First-principles data

Si2S3 (R-3m), on the lattice of Ge2S3 by HSE06 → calculated band gap 0.00 eV